amorphous InGaZnO4, Ga atom (bonded to 4 O; to 5 O without the defect; 2.09 Å from the defect) at an O vacancy holding one H (charge +1; as H on metal; the missing O was bonded to 1 In, 1 Ga and 2 Zn; nearest metals Zn at 2.1 Å, Ga at 2.1 Å, In at 2.1 Å, Zn at 2.3 Å and Zn at 3.3 Å)
functional: DFT-r2SCAN
remark: not checked against measurements; a learned potential made the glass; without the cell's charged background, about 0.2 eV higher per unit of positive charge; with the core hole its sign may differ
initial-state Ga 1s core-level shift (CLS) from the mean Ga binding energy in the defect-free film: 0.23 eV
initial-state contribution to the Ga 1s binding energy shift, referenced to the same atom with no defect present: 0.16 eV

amorphous In-Ga-Zn-O (In:Ga:Zn = 1:3:2), Ga atom (bonded to 4 O; 3.26 Å from the defect) at an O vacancy (charge 0; the missing O was bonded to 3 Ga; nearest metals Ga at 1.4 Å, Ga at 1.6 Å, Ga at 3.3 Å, Zn at 3.3 Å and Zn at 3.3 Å)
functional: DFT-r2SCAN
remark: not checked against measurements; a learned potential made the glass; with the core hole its sign may differ
initial-state Ga 1s core-level shift (CLS) from the mean Ga binding energy in the defect-free film: -0.11 eV
initial-state contribution to the Ga 1s binding energy shift, referenced to the same atom with no defect present: -0.17 eV